## ordered MgSi₀.₅Ge₀.₅O₃ in C2/m
DFT-PBEsol results
atomic volume: 8.7 A^3/atom